PET-OMAD-S (machine-learned potential) predicts that ordered Al3Si0.5Ge0.5 [#187] (uniaxial strain ε = +1.5% along [1-100]) has an elastic strain energy of 0.623 meV per atom and a σ (uniaxial, tension positive) of 0.789 GPa. MACE-MPA-0 (machine-learned potential) gives ordered InGa0.5Al0.5O3 [#187] (uniaxial [11-20] strain of +3%, laterally clamped) an elastic strain energy of 7.941 meV per atom and a σ (uniaxial, tension positive) of 7.127 GPa. PBE+D3(BJ) gives Bi2Te3 (bismuth(III) telluride) [#166] (biaxial ε∥ = +0.5%, (0001) plane) an elastic strain energy of 0.243 meV per atom and an average in-plane normal stress (+ tensile, − compressive) of 0.276 GPa. PBEsol gives gamma-tungsten(VI) oxide (biaxial ε∥ = -0.8%, (001) plane) an elastic strain energy of 0.393 meV per atom and an average in-plane normal stress (+ tensile, − compressive) of -0.281 GPa.